DFT results

compound & symmetry & method & bulk modulus at 300 K (Reuss average, r2SCAN+U) [GPa] \\
\hline
MnU2O6 & P42/mnm & r2SCAN+U, Reuss's bound at 300 K & 127 \\